r2SCAN+SOC predicts that Ta substituting for Zr in ZrRhZnIn [F-43m] (1 in 8) has a density of states within about 0.4 eV of the Fermi energy of 0.291 states/eV per atom.
r²SCAN predicts that the AuIn (001) surface [No. 63] (12.8 Å thick layer) has a work function of 4.39 eV.
r2SCAN+SOC gives the ordered Hg0.75Zn0.25Se (100) surface [No. 121] (15.0 Å thick layer) (remark: doubtful: it includes the strain energy of another functional's geometry) a specific surface energy of 0.42 J m⁻².
PBEsol predicts that the Ca4PtAu (001) surface [No. 15] (8.2 Å thick layer) has a density of states within about 0.2 eV of the Fermi energy of 0.618 states/eV per atom.